{"compound": "NaSr₂Y₂Ge₂O₁₂As", "space_group": "I4₁/acd", "system": "Ga_Ge center", "method": "the study of a defect (r2SCAN, against HSE06's band edges, with one trapped carrier's self-interaction removed)", "impurity formation energy for a Fermi level at the center of the band gap [eV]": 0.88}
{"compound": "CdMgGe₂AsP₃", "space_group": "P1", "method": "r2SCAN+rVV10", "volume per atom [A^3/atom]": 22.6}
{"compound": "Bi₇SbSi₆O₂₄", "space_group": "R3", "method": "hybrid DFT (HSE06)", "calculated minimum direct band gap [eV]": 5.25, "calculated band-gap energy (incl. SOC) [eV]": 4.60, "crystallographic density Dx [g cm⁻³]": 6.38, "decomposition energy ΔEd (compound minus competing phases) [meV atom⁻¹]": 3}
{"compound": "NiRhBi4", "space_group": "P21/c", "method": "r2SCAN+rVV10", "E_f [eV atom⁻¹]": -0.04}
{"compound": "C40 TiSi2", "space_group": "P6222", "system": "(0001) surface", "method": "DFT (r2SCAN)", "surface energy per unit area [J/m^2]": 1.88}
{"compound": "Zr₂La₂O₅Se₂", "space_group": "I4/mmm", "method": "DFT (r2SCAN)", "E_f [eV atom⁻¹]": -3.33}
{"compound": "Ta₂HfC₃", "space_group": "Immm", "method": "DFT (PBEsol)", "crystallographic density Dx [g cm⁻³]": 14.11, "decomposition energy ΔEd (compound minus competing phases) [meV atom⁻¹]": 3, "electronic density of states at the Fermi level N(EF) [per eV per atom]": 0.28}
{"compound": "MoZrSc₂N₄(001) surface", "space_group": "Pmmn", "method": "DFT (r2SCAN)", "surface energy per unit area [J/m^2]": 2.08}
{"compound": "AcSi₂", "space_group": "P6/mmm", "method": "r2SCAN+rVV10", "magnetic moment per atom [μB per atom]": 0.00}
{"compound": "Sc₂SeS₂", "space_group": "Immm", "system": "Mg_Sc center", "method": "r2SCAN, against HSE06's band edges", "donor transition level below the conduction band minimum [eV]": 2.00, "deepest defect energy level (above the VBM or below the CBM, whichever is closer) [eV]": 0.23, "defect acceptor level above the valence band edge [eV]": 0.23}
{"compound": "Ca5ScS6", "space_group": "P-3m1", "method": "DFT (r2SCAN)", "bulk elastic modulus [GPa]": 67}
{"compound": "Zn7In5N8", "space_group": "P3m1", "method": "DFT (r2SCAN)", "area-weighted mean surface energy from the Wulff construction [J/m^2]": 0.65, "percentage of total facet area from the dominant form in the equilibrium morphology [%]": 62, "degree of flatness of the equilibrium particle shape": 3.04, "elongation ratio of the Wulff shape": 1}
{"compound": "W₆La₄O₂₃F", "space_group": "P1̄", "method": "hybrid DFT (HSE06)", "volume per atom [A^3/atom]": 15.5}
{"compound": "Li2CuI3", "space_group": "Cmc21", "system": "(310) surface", "method": "r2SCAN+rVV10", "surface energy per unit area [J/m^2]": 0.22}
{"compound": "Zn₄Te₃Se(100) surface", "space_group": "P4̄3m", "method": "r2SCAN+rVV10", "surface energy per unit area [J/m^2]": 0.58}
{"compound": "ScMg₂SbN₄", "space_group": "P2/c", "method": "r2SCAN+rVV10", "crystallographic density Dx [g cm⁻³]": 5.17, "decomposition energy ΔEd (compound minus competing phases) [meV atom⁻¹]": 42, "cohesive energy (E_coh) [eV atom⁻¹]": 4.70}
{"compound": "CuLuCaS₃", "space_group": "Pnma", "method": "DFT (r2SCAN)", "volume per atom [A^3/atom]": 19.9}
{"compound": "Al₇Pd₁₆Ce₆", "space_group": "Fm3̄m", "method": "DFT (r2SCAN)", "remark": "the magnetic order is undecided", "maximum local moment m_max [μ_B]": 0.84, "saturation magnetic polarisation Js [T]": 0.00, "absolute value of the spin polarization at EF [%]": 0.00, "energy advantage of parallel spin alignment over the best alternative arrangement [meV per magnetic atom]": -1}
{"compound": "Pd₆Na₂Si", "space_group": "Fm3̄m", "method": "DFT (r2SCAN)", "E_f [eV atom⁻¹]": -0.33}
{"compound": "Mg₅Rb₅CsBr₂Cl₁₄", "space_group": "I4mm", "method": "hybrid DFT (HSE06)", "calculated minimum direct band gap [eV]": 5.66}
{"compound": "Nb₂Ta₁₅Ti₂Bi₅O₅₄", "space_group": "P1", "method": "r2SCANh", "E_f [eV atom⁻¹]": -2.81}
{"compound": "Nd2Ni2In", "space_group": "Cmmm", "method": "DFT (r2SCAN)", "shear modulus [GPa]": 32, "modulus of elasticity in tension [GPa]": 84}
{"compound": "NiZrGe half-Heusler", "method": "r2SCAN+rVV10", "crystallographic density Dx [g cm⁻³]": 7.42, "decomposition energy ΔEd (compound minus competing phases) [meV atom⁻¹]": -83, "cohesive energy (E_coh) [eV atom⁻¹]": 5.84}
{"compound": "Os₄ScHo", "space_group": "P6₃mc", "method": "DFT (r2SCAN)", "shear modulus [GPa]": 55, "modulus of elasticity in tension [GPa]": 153}